DFT results

formula & symmetry & functional & bulk modulus B [GPa] \\
\hline
PdNb2O6 & #15 & r²SCAN & 126 \\